- adsorbate-free Ru (0001) facet, surface Ru atom (bonded to H and 9 Ru; level with the adsorbate-free surface's top heavy atom) beside intact adsorbed (3-aminopropyl)triethoxysilane, coverage 0.63 per nm²: r2SCAN ΔSCF on r2SCAN+rVV10 geometries (remark: its lab check passed, but had no case like this) Ru 3d5/2 core-level binding energy relative to EF (calibrated against one experimental peak) 279.65 eV, Ru 3d5/2 core-level shift with respect to the substrate line -0.35 eV, initial-state contribution to the substrate-referenced ruthenium 3d5/2 binding-energy shift -0.29 eV, ΔBE_final(Ru 3d5/2) vs. substrate peak -0.06 eV